DFT results

| crystal | space group | case | experiment | functional | remark | heat of formation [eV atom⁻¹] |
|---|---|---|---|---|---|---|
| vacancy-ordered double perovskite Cs₂SnI₆ | - | - | - | PET-OMAD-S (machine-learned potential) | - | -1.08 |
| Y2AlGa3N6 | P1 | - | - | PET-OMat-S (machine-learned potential) | - | -1.00 |
| HfTiSi₄ (hafnium titanium silicide) | F222, orthorhombic | - | - | DFT (PBE) | doubtful: it includes the strain energy of another functional's geometry | -0.50 |
| L12 PdPt₃ | - | - | - | PET-OMAD-S (machine-learned potential) | - | -0.04 |
| Nb2CS2 | R-3m | - | - | PET-OMAD-S (machine-learned potential) | doubtful: it includes the strain energy of another functional's geometry | -0.98 |
| SnSi2Ge3 | Imm2 | - | - | LAK | doubtful: it includes the strain energy of another functional's geometry | 0.09 |
| In₆P₅As | C222, orthorhombic | - | - | PET-OMat-S (machine-learned potential) | - | -0.23 |
| BiSb₃S₃Te₃ | Cm, monoclinic | sheet, 1-layer-thick film | - | PBE+D3(BJ) | - | -0.16 |
| orthorhombic MgSiN₂ | Pna2₁, orthorhombic | - | - | PET-OMAD-S (machine-learned potential) | - | -1.31 |
| h-MgO | - | - | MgO (fcc, Fm-3m): formation enthalpy -143.84 kcal/mol (298 K) | DFT (PBE) | - | -2.69 |
| rhombohedral GaLaO₃ | R3̄c, rhombohedral | - | - | DFT (r2SCAN) | - | -2.97 |
| Sc₄InN₅ (scandium indium nitride) | I4/m, tetragonal | - | - | PET-OMAD-S (machine-learned potential) | - | -1.62 |
| FeTeS | Pmn21 | - | - | LAK | doubtful: it includes the strain energy of another functional's geometry | 0.05 |
| double perovskite Ba2LiReO6 | Fm-3m | - | - | DFT (LDA) | - | -2.88 |
| TiGe3O8 | Immm | - | - | MACE-MPA-0 (machine-learned potential) | - | -2.12 |
| Cd₃SeTe₂ | Cm, monoclinic | - | - | LAK | doubtful: it includes the strain energy of another functional's geometry | -0.66 |
| MgPdPt₂N₃F₃ | Pm, monoclinic | - | - | PET-MAD-S 1.6 (machine-learned potential) | - | -0.59 |
| Ge₃Si | P3m1, trigonal | - | - | PET-OMat-S (machine-learned potential) | - | 0.02 |
| MgZn₂O₃ (magnesium zinc oxide) | Cm, monoclinic | - | - | DFT (PBE) | - | -1.85 |
| NiRu₃GeSi | Pmn2₁, orthorhombic | - | - | DFT (PBE) | doubtful: it includes the strain energy of another functional's geometry | -0.19 |
| TaNbC₂ (tantalum niobium carbide) | P6̄m2, hexagonal | - | - | DFT (PBE) | - | -0.53 |
| ScAlN2 | C2/m | - | - | DFT (r2SCAN) | doubtful: it includes the strain energy of another functional's geometry | -1.72 |
| NaLiTaNbO₆ | R3, rhombohedral | - | - | DFT (PBE) | doubtful: it includes the strain energy of another functional's geometry | -2.59 |
| Cd4TeSSe2 | Cm | - | - | PBE+D3(BJ) | doubtful: it includes the strain energy of another functional's geometry | -0.51 |
| Cd₂HF₃ | Pn3̄m, cubic | - | - | PET-MAD-S 1.6 (machine-learned potential) | - | -1.74 |
| In5GaAs3P3 | Pm | - | - | MACE-MPA-0+D3(BJ) (machine-learned potential) | - | -0.20 |
| ilmenite-type ZnTiO3 | R-3 | - | formation enthalpy -309.1 kcal/mol (298 K) | WC | doubtful: it includes the strain energy of another functional's geometry | -2.55 |
| GeBi₂SeTe₃ | R3m, rhombohedral | sheet, 1-layer-thick film | - | rev-vdW-DF2 | - | 0.03 |
| PdNiSi2 | Pmc21 | - | - | MACE-MPA-0 (machine-learned potential) | - | -0.52 |
| MgZn₂Te₃ (magnesium zinc telluride) | P3m1, trigonal | - | - | DFT (r2SCAN) | - | -0.71 |
| Ca₈P₂SbAsI₄ | P1̄, triclinic | - | - | DFT (PBE) | - | -1.41 |
| MgCdS₂ (magnesium cadmium sulfide) | P4/mmm, tetragonal | - | - | DFT (PBE) | doubtful: it includes the strain energy of another functional's geometry | -0.95 |